{"compound": "zircon-type HfO₄Si", "system": "titanium–vacancy complex (Ti_Hf–V_Hf), charge -1, spin 1/2, about C1 symmetry, nucleus: Hf with 8 O at 1.97 to 2.36 Å, 2.36 Å from the atom with the most spin", "method": "HSE", "remark": "this charge is never the stable one; the isotropic part lacks core polarization", "principal ¹⁷⁷Hf hyperfine value (smallest in size) [MHz]": -12.1, "principal ¹⁷⁷Hf hyperfine value (middle in size) [MHz]": -12.3, "principal ¹⁷⁷Hf hyperfine value (largest in size) [MHz]": -13.5}
{"compound": "monoclinic HfO₂", "system": "palladium incorporated on the hafnium sublattice (Pd_Hf), charge -1, spin 1/2, about C1 symmetry, nucleus: Hf with 7 O at 1.99 to 2.30 Å, 3.92 Å from the atom with the most spin", "method": "HSE", "remark": "hardly checked against measurements for such a metal; the isotropic part lacks core polarization", "principal ¹⁷⁷Hf hyperfine value (smallest in size) [MHz]": 7.56, "principal ¹⁷⁷Hf hyperfine value (middle in size) [MHz]": 8.04, "principal ¹⁷⁷Hf hyperfine value (largest in size) [MHz]": 11.2}